amorphous InGaZnO<sub>4</sub>, O atom (neighbours Ga at 1.84 Å (which has 4 O), Ga at 1.97 Å (5 O), In at 2.28 Å (5 O), In at 2.45 Å (6 O); 2.19 Å from the defect) at an O vacancy (charge +1; the missing O was bonded to 1 In, 1 Ga and 1 Zn; nearest metals In at 1.9 Å, Zn at 2.1 Å, Ga at 2.3 Å, In at 3.0 Å and In at 3.4 Å) | LAK on r2SCAN geometries (remark: a learned potential made the glass; it may ionize in a larger cell; this form is never the stable one in HSE06) | s-like net spin within the atom's PAW radius 0.012 electrons | p-orbital spin population in the atom's PAW sphere 0.070 electrons
amorphous 1:1:2 indium-gallium-zinc oxide, Zn atom (neighbours O at 1.87, 1.90 and 1.96 Å; nearest metal In at 2.80 Å; 2.21 Å from the defect) at an O vacancy holding one H (charge 0; as H on metal; the missing O was bonded to 2 Ga and 1 Zn; nearest metals In at 1.9 Å, Zn at 2.2 Å, Ga at 2.7 Å, In at 3.0 Å and Ga at 3.1 Å) | LAK on r2SCAN geometries (remark: a learned potential made the glass; it may ionize in a larger cell; this form is never the stable one in HSE06) | s-like net spin within the atom's PAW radius 0.011 electrons | p-orbital spin population in the atom's PAW sphere 0.017 electrons | on-site d spin population (PAW sphere) 0.013 electrons
amorphous In-Ga-Zn oxide (In:Ga:Zn = 1:3:2), Zn atom (neighbours O at 1.90, 1.91 and 2.00 Å; H at 1.85 Å; nearest metal Zn at 2.74 Å; 1.66 Å from the defect) at an O vacancy holding two H (charge +1; as one H on metal and a hydroxyl; the missing O was bonded to 2 Ga and 2 Zn; nearest metals Zn at 1.7 Å, Ga at 1.9 Å, Ga at 2.3 Å, Zn at 2.5 Å and Ga at 3.4 Å) | HSE06 on r2SCAN geometries (remark: a learned potential made the glass; it may ionize in a larger cell; this form is never the stable one in HSE06) | s-like net spin within the atom's PAW radius 0.032 electrons | p-orbital spin population in the atom's PAW sphere 0.033 electrons | on-site d spin population (PAW sphere) 0.011 electrons
amorphous 4:1:1 indium-gallium-zinc oxide, O atom (neighbours In at 2.11 Å (which has 4 O), In at 2.11 Å (5 O), In at 2.24 Å (5 O); 2.19 Å from the defect) at an O vacancy holding one H (charge 0; as H on metal; the missing O was bonded to 2 In, 1 Ga and 1 Zn; nearest metals Zn at 1.9 Å, In at 1.9 Å, Zn at 2.7 Å, In at 2.7 Å and In at 3.5 Å) | LAK on r2SCAN geometries (remark: a learned potential made the glass; it may ionize in a larger cell; this form is never the stable one in HSE06) | s-like net spin within the atom's PAW radius 0.007 electrons | p-orbital spin population in the atom's PAW sphere 0.095 electrons
amorphous Ga-Zn-O with Ga:Zn = 1:2, O atom (neighbours Ga at 1.83 Å (which has 4 O), Ga at 1.87 Å (3 O), Zn at 2.07 Å (5 O); 3.2 Å from the defect) at an O vacancy (charge +1; the missing O was bonded to 2 Ga and 2 Zn; nearest metals Zn at 1.7 Å, Ga at 1.8 Å, Ga at 2.2 Å, Zn at 2.9 Å and Ga at 3.6 Å) | HSE06 on r2SCAN geometries (remark: a learned potential made the glass; this form is never the stable one in HSE06) | s-like net spin within the atom's PAW radius 0.005 electrons | p-orbital spin population in the atom's PAW sphere 0.062 electrons
amorphous In-Ga-O with In:Ga = 1:5, O atom (neighbours Ga at 1.85 Å (which has 4 O), Ga at 1.90 Å (3 O), Ga at 1.96 Å (5 O); 3.2 Å from the defect) at an O vacancy holding one H (charge 0; as H on metal; the missing O was bonded to 1 In and 3 Ga; nearest metals Ga at 1.9 Å, Ga at 2.1 Å, In at 2.3 Å, Ga at 2.3 Å and In at 3.5 Å) | r2SCAN (remark: a learned potential made the glass; it may ionize in a larger cell; this form is never the stable one in HSE06) | s-like net spin within the atom's PAW radius 0.012 electrons | p-orbital spin population in the atom's PAW sphere 0.042 electrons
amorphous Ga-Zn-O with Ga:Zn = 5:1, H atom (neighbours Ga at 1.57 Å (which has 3 O), Zn at 1.96 Å (3 O); nearest O at 2.47 and 2.67 Å; H at 2.12 Å) at an O vacancy holding two H (charge +1; as two H on metals; the missing O was bonded to 2 Ga and 2 Zn; nearest metals Ga at 2.0 Å, Zn at 2.0 Å, Zn at 2.3 Å, Ga at 2.4 Å and Ga at 3.3 Å) | HSE06 on r2SCAN geometries (remark: a learned potential made the glass; this form is never the stable one in HSE06) | s-like net spin within the atom's PAW radius 0.018 electrons
amorphous Ga-Zn oxide (Ga:Zn = 1:1), Ga atom (neighbours O at 1.81, 1.84, 1.84 and 1.85 Å; nearest metal Ga at 2.97 Å; 3.82 Å from the defect) at an O vacancy (charge +1; the missing O was bonded to 2 Ga and 1 Zn; nearest metals Ga at 1.8 Å, Ga at 1.9 Å, Zn at 2.6 Å, Ga at 3.5 Å and Ga at 3.8 Å) | HSE06 on r2SCAN geometries (remark: a learned potential made the glass; this form is never the stable one in HSE06) | s-like net spin within the atom's PAW radius -0.001 electrons | p-orbital spin population in the atom's PAW sphere -0.002 electrons | on-site d spin population (PAW sphere) 0.002 electrons